Computed values

formula; space group; system; method; remark; result
CsVF5; #15; -; r2SCAN+U; -; volume 18.8 Å³/atom
uranium oxytribromide; #12; -; HSE06 hybrid DFT; -; calculated least direct gap 2.64 eV
Hg3MoSe2F6; #2; -; r2SCAN+U; -; "hole mass (at 12° from c) 2.6 m_e; hole mass (at 27° from [1−10]) 5.0 m_e; hole mass (at 24° from the normal to the bc plane) 9.9 m_e"
Zr4VGa3; #140; -; r2SCAN meta-GGA; -; "nearest neighbours (Ga–Ga) 2.66 Å; nearest neighbours (V–V) 2.66 Å; nearest neighbours (V–Ga) 2.67 Å; nearest neighbours (Zr–Ga) 2.85 Å"
Sr2GaSn3; #8; -; r2SCAN meta-GGA; -; "interband ε2 (0.5 eV) 26; interband ε2 (0.75 eV) 23; interband ε2 (1 eV) 27; interband ε2 (1.25 eV) 22; interband ε2 (1.5 eV) 20; interband ε2 (2 eV) 23"
MgTi4InC2; #187; -; r2SCAN meta-GGA; -; "permittivity at 633 nm (ε1) 6.2; permittivity at 633 nm (ε2) 17"
Cu3CoF8; #1; -; r2SCAN+U; -; "energy above hull 84 meV/atom; density 4.19 g/cm³"
FeNi3Pd12; P4/mmm; -; r2SCAN meta-GGA; -; "nearest neighbours (Ni–Pd) 2.70 Å; nearest neighbours (Pd–Pd) 2.70 Å; nearest neighbours (Fe–Pd) 2.71 Å"
Zn2(O2)F4; #12; -; HSE06 hybrid DFT; -; calculated least direct gap 4.77 eV
Fr3OsF7; #127; -; r2SCAN meta-GGA; -; "electrons per atom (filled shells, Os 5d) 5.4; band centre from the valence band top (filled shells, Os 5d) -4.06 eV; electrons per atom (filled shells, F 2p) 5.6; band centre from the valence band top (filled shells, F 2p) -5.25 eV"
Hf3Pd12In; #123; -; r2SCAN meta-GGA; metallic, and in good metals electrons carry most of the heat; "bulk over shear modulus 2.18; longitudinal sound speed 4.84 km/s; transverse sound speed 2.58 km/s; mean sound speed 2.89 km/s; Debye temperature 342 K; minimum lattice thermal conductivity 0.88 W/(m K)"
Hg3PaCl6; #12; -; r2SCAN+rVV10; -; energy of formation -1.45 eV/atom
RuPt5; #123; 99Ru Mössbauer parameters; r2SCAN meta-GGA; -; "isomer shift against Ru metal (Ru) -0.24 mm/s; quadrupole coupling (Ru) -0.11 mm/s; field gradient Vzz (Ru) -1.45 ×10²¹ V/m²; field gradient's asymmetry (Ru) 0.00"
EuPt2As2; P4/nmm; -; r2SCAN meta-GGA; -; "mean Bader charge (Eu) 1.47 e; mean Bader charge (Pt) -0.70 e; mean Bader charge (As) -0.03 e"
C3H3N3O2; P21/c; -; r2SCAN+rVV10; -; "nearest neighbours (H–N) 1.05 Å; nearest neighbours (C–H) 1.08 Å; nearest neighbours (O–N) 1.23 Å; nearest neighbours (C–N) 1.31 Å"
TiNbMn; I4mm; -; r2SCAN meta-GGA; -; "reflectance (450 nm) 63 %; reflectance (550 nm) 64 %; reflectance (633 nm) 61 %; reflectance (650 nm) 60 %"
lanthanum yttrium oxide; #11; -; r2SCAN meta-GGA; -; "energy above hull 97 meV/atom; cohesive energy 7.00 eV/atom; density 4.90 g/cm³"
Ag2Bi2Al2S3Cl8; #190; -; r2SCAN+SOC; -; "valence spin splitting 0.00 meV; conduction spin splitting 0.00 meV"
K4Ba2GeP4; #9; -; r2SCAN+SOC; -; "valence spin splitting 7 meV; valence spin splitting coefficient α 0.12 eV Å; conduction spin splitting 0.00 meV"
MgAgAu; #63; -; r2SCAN meta-GGA; -; "interband ε2 (3 eV) 5.6; interband ε2 (5 eV) 3.8"
Ca3Fe2Si3O12 garnet; -; -; HSE06 hybrid DFT; -; sizes of the largest moments within atomic spheres (Fe) 4.11 μB
double perovskite Gd2ZnTiO6; -; -; r2SCAN meta-GGA; -; "electron mass (along b) 1.5 m_e; electron mass (at 4° from c) 3.5 m_e; electron mass (at 4° from the normal to the bc plane) 11 m_e"
KNa2POS3; Cm; -; r2SCAN shifted to the HSE06 gap; -; "onset of direct absorption at 1 per μm 4.80 eV; calculated onset above band gap 0.53 eV; onset of direct absorption at 10 per μm 5.53 eV; direct absorption at 589 nm 0.00 per μm; efficiency of an ideal solar cell 0.5 μm thick by direct absorption 0.0 %"
BaCd2F7; I4/mmm; -; r2SCAN meta-GGA; -; calculated whole band gap of the insulating spin 5.11 eV
ThSe2Cl2; #12; -; r2SCAN+rVV10; -; "mean Bader basin volume (Th) 20.1 Å³; mean Bader basin volume (Se) 32.5 Å³; mean Bader basin volume (Cl) 30.2 Å³"
HfTi4Bi4; #87; -; r2SCAN meta-GGA; -; "quadrupole coupling size (Ti) 11.0 MHz; highest NQR line (Ti) 2.36 MHz; field gradient Vzz (Bi) -26.1 ×10²¹ V/m²; field gradient's asymmetry (Bi) 0.07; quadrupole coupling size (Bi) 266 MHz; highest NQR line (Bi) 44.3 MHz"
Yb2Ti2O5Se2; #12; -; r2SCAN meta-GGA; -; "nearest neighbours (Ti–O) 1.80 Å; nearest neighbours (Yb–O) 2.39 Å; nearest neighbours (Yb–Se) 2.88 Å"
SrMgPtGa2; #44; -; r2SCAN meta-GGA; -; "mean Bader basin volume (Sr) 19.1 Å³; mean Bader basin volume (Mg) 7.0 Å³; mean Bader basin volume (Pt) 32.7 Å³; mean Bader basin volume (Ga) 24.0 Å³"
AgSb2TeS3; #166; -; r2SCAN+rVV10; -; "interband ε2 (0.5 eV) 16; interband ε2 (0.75 eV) 6.0; interband ε2 (1 eV) 2.2; interband ε2 (1.25 eV) 2.5; interband ε2 (1.5 eV) 2.9; interband ε2 (2 eV) 7.3"
CsBiCo2Br8; R-3; -; r2SCAN+U+rVV10 shifted to the HSE06 gap; -; "refractive index at 589 nm (across c) 2.08; refractive index at 589 nm (along c) 2.11"
Pd3Ag5Au2; #2; -; r2SCAN meta-GGA; -; "plasma frequency 5.65 eV; rms Fermi velocity 8.47 ×10⁵ m/s; resistivity times mean free path 13.7 ×10⁻¹⁶ Ω m²; lowest plasma frequency 5.32 eV; highest plasma frequency 5.93 eV; resistivity times mean free path along best axis 12.6 ×10⁻¹⁶ Ω m²"
Ta2Ru5B2As; #127; -; r2SCAN meta-GGA; -; "plasma frequency 3.35 eV; rms Fermi velocity 4.49 ×10⁵ m/s; resistivity times mean free path 21.1 ×10⁻¹⁶ Ω m²; lowest plasma frequency 2.18 eV; highest plasma frequency 4.92 eV; resistivity times mean free path along best axis 10.3 ×10⁻¹⁶ Ω m²"